Sn-Zn-Ga-Zr-O glass (cation ratio Sn:Zn:Ga:Zr = 45:21:20:14) / r2SCAN+rVV10 (remark: a learned potential made the glass) / mass per unit volume: 6.08 g/cc
Si₂₈.₁Y₇.₅O₅₈.₇N₅.₈ glass / a learned potential / mass per unit volume: 2.915 g/cc / atom density: 71.029 atoms/nm³ / coordination number averaged over all cations: 4.461
Hf-Ta-O glass (cation ratio Hf:Ta = 68:32) / r2SCAN+rVV10 (remark: a learned potential made the glass) / mass per unit volume: 9.09 g/cc
Al-Y-Si-O glass (cation ratio Al:Y:Si = 47:41:12) / a learned potential / mass per unit volume: 3.906 g/cc / atom density: 77.737 atoms/nm³ / coordination number averaged over all cations: 5.218
Si₂₅Al₈.₆Zr₃.₇O₄₇N₁₅.₇ glass / r2SCAN+rVV10 (remark: a learned potential made the glass) / density (d): 2.955 g/cc / Young's modulus E: 122.877 GPa / average number of nearest neighbors per cation: 4.266 / mean bond length ⟨d⟩: 1.766 Å / ΔE_f: -2.530 eV atom⁻¹
Ti-Ta-Zr-O glass (cation ratio Ti:Ta:Zr = 50:30:20) / r2SCAN+rVV10 (remark: a learned potential made the glass) / mass per unit volume: 5.62 g/cc
Ga-In-Ge-Sn-O glass (cation ratio Ga:In:Ge:Sn = 41:31:15:13) / r2SCAN+rVV10 (remark: a learned potential made the glass) / mass per unit volume: 5.92 g/cc
germanium-antimony-selenium glass (11 at.% Ge, 11 at.% Sb and 78 at.% Se) / r2SCAN+rVV10 (remark: a learned potential made the glass) / density (d): 4.494 g/cc / Young's modulus E: 14.728 GPa / mean coordination number (MCN): 2.361 / mean bond length ⟨d⟩: 2.449 Å / ΔE_f: -0.074 eV atom⁻¹
nickel-boron glass (74 at.% Ni and 26 at.% B) / r²SCAN (remark: a learned potential made the glass) / mass per unit volume: 8.24 g/cc
gallium-tellurium-sulfur glass (29 at.% Ga, 59 at.% Te and 12 at.% S) / r2SCAN+rVV10 (remark: a learned potential made the glass) / density (d): 5.111 g/cc / Young's modulus E: 24.224 GPa / mean coordination number (MCN): 2.930 / mean bond length ⟨d⟩: 2.618 Å / ΔE_f: -0.263 eV atom⁻¹
amorphous Co61Fe23P16 / r²SCAN (remark: a learned potential made the glass) / mass per unit volume: 7.96 g/cc
Hf-W-La-O glass (cation ratio Hf:W:La = 57:38:5) / r2SCAN+rVV10 (remark: a learned potential made the glass) / mass per unit volume: 7.52 g/cc
Si₃₂.₄Mg₅.₃O₄₆.₇N₁₅.₆ glass / r2SCAN+rVV10 (remark: a learned potential made the glass) / mass per unit volume: 2.66 g/cc
Sn-doped Ga₂O₃ glass (11 cation % Sn) / r2SCAN+rVV10 (remark: a learned potential made the glass) / density (d): 5.476 g/cc / Young's modulus E: 119.509 GPa / average number of nearest neighbors per cation: 4.788 / mean bond length ⟨d⟩: 1.916 Å / ΔE_f: -1.975 eV atom⁻¹
Al-Ge-Si-O glass (cation ratio Al:Ge:Si = 63:20:17) / r2SCAN+rVV10 (remark: a learned potential made the glass) / density (d): 3.301 g/cc / Young's modulus E: 118.660 GPa / average number of nearest neighbors per cation: 4.425 / mean bond length ⟨d⟩: 1.778 Å / ΔE_f: -2.824 eV atom⁻¹
tantalum-titanium-nickel glass (48 at.% Ta, 31 at.% Ti and 21 at.% Ni) / r²SCAN (remark: a learned potential made the glass) / mass per unit volume: 11.6 g/cc
germanium-tellurium-selenium glass (47 at.% Ge, 22 at.% Te and 31 at.% Se) / r2SCAN+rVV10 (remark: a learned potential made the glass) / mass per unit volume: 5.08 g/cc
iron-cobalt-boron glass (45 at.% Fe, 31 at.% Co and 24 at.% B) / r²SCAN (remark: a learned potential made the glass) / density (d): 7.662 g/cc / mean coordination number (MCN): 12.18 / mean bond length ⟨d⟩: 2.422 Å / ΔE_f: -0.015 eV atom⁻¹
Al-Si-Ba-Sr-O glass (cation ratio Al:Si:Ba:Sr = 67:16:12:5) / r2SCAN+rVV10 (remark: a learned potential made the glass) / mass per unit volume: 3.40 g/cc
lead-germanium-arsenic-selenium glass (11.4 at.% Pb, 4.3 at.% Ge, 25.7 at.% As and 58.6 at.% Se) / r2SCAN+rVV10 (remark: a learned potential made the glass) / mass per unit volume: 5.33 g/cc
silicon-antimony-tellurium glass (40 at.% Si, 22 at.% Sb and 38 at.% Te) / r2SCAN+rVV10 (remark: a learned potential made the glass) / density (d): 4.598 g/cc / Young's modulus E: 29.474 GPa / mean coordination number (MCN): 3.047 / mean bond length ⟨d⟩: 2.582 Å / ΔE_f: 0.088 eV atom⁻¹
iron-cobalt-hafnium-boron glass (63 at.% Fe, 13 at.% Co, 10 at.% Hf and 14 at.% B) / r²SCAN (remark: a learned potential made the glass) / mass per unit volume: 8.76 g/cc
amorphous Hf62La22Si16 oxynitride with 19% N / r2SCAN+rVV10 (remark: a learned potential made the glass) / density (d): 7.846 g/cc / Young's modulus E: 120.651 GPa / average number of nearest neighbors per cation: 5.918 / mean bond length ⟨d⟩: 2.175 Å / ΔE_f: -3.212 eV atom⁻¹
Si-Al-Zn-O glass (cation ratio Si:Al:Zn = 55:30:15) / r2SCAN+rVV10 (remark: a learned potential made the glass) / density (d): 2.782 g/cc / Young's modulus E: 83.418 GPa / average number of nearest neighbors per cation: 4.113 / mean bond length ⟨d⟩: 1.730 Å / ΔE_f: -2.869 eV atom⁻¹
Hf-Ti-Nb-O glass (cation ratio Hf:Ti:Nb = 67:23:10) / r2SCAN+rVV10 (remark: a learned potential made the glass) / mass per unit volume: 7.68 g/cc
indium-germanium-selenium glass (19 at.% In, 38 at.% Ge and 43 at.% Se) / r2SCAN+rVV10 (remark: a learned potential made the glass) / mass per unit volume: 5.28 g/cc
Hf₃₁.₂La₆.₄O₄₃N₁₉.₃ glass / r2SCAN+rVV10 (remark: a learned potential made the glass) / density (d): 9.225 g/cc / Young's modulus E: 144.691 GPa / average number of nearest neighbors per cation: 6.145 / mean bond length ⟨d⟩: 2.205 Å / ΔE_f: -3.090 eV atom⁻¹
Hf₁₇.₅La₁₂.₉Al₇.₆O₅₄.₆N₇.₄ glass / r2SCAN+rVV10 (remark: a learned potential made the glass) / density (d): 7.294 g/cc / Young's modulus E: 122.596 GPa / average number of nearest neighbors per cation: 5.930 / mean bond length ⟨d⟩: 2.223 Å / ΔE_f: -3.379 eV atom⁻¹
tungsten-nitrogen glass (62 at.% W and 38 at.% N) / r²SCAN (remark: a learned potential made the glass) / mass per unit volume: 15.3 g/cc
Si₂₆.₅Y₁₁.₉O₄₃.₁N₁₈.₅ glass / a learned potential / mass per unit volume: 3.495 g/cc / atom density: 76.507 atoms/nm³ / coordination number averaged over all cations: 4.765
germanium-tellurium-sulfur glass (30 at.% Ge, 11.2 at.% Te and 58.8 at.% S) / a learned potential / mass per unit volume: 2.932 g/cc / atom density: 32.137 atoms/nm³ / average CN: 2.616
germanium-tellurium-selenium glass (13 at.% Ge, 25 at.% Te and 62 at.% Se) / r2SCAN+rVV10 (remark: a learned potential made the glass) / mass per unit volume: 4.69 g/cc